Computed values

r²SCAN+rVV10 gives the reaction O-H* + Ge2H6 → O-GeH3* + GeH4 (first ligand exchange; GeH3 = germyl) on hydroxylated monoclinic HfO2 (-111) with terminal and bridging OH densities of 2.3 and 2.3 nm⁻² respectively (A_cell = 1.31 nm²) a computed pre-reaction bandgap of the thin slab with surface states included of 4.84 eV and a computed thin-slab band gap including surface states after the reaction and removal of any gaseous product of 4.71 eV. rev-vdW-DF2 predicts that hexagonal MoS2 (space group P63/mmc) (polytype 2H, shear plane (10-10), shear direction [-12-10], other σij = 0) (remark: not checked against measurements; in r2SCAN+rVV10 an instability sets in before the peak) has an engineering shear strain at peak shear stress of 19.2 %.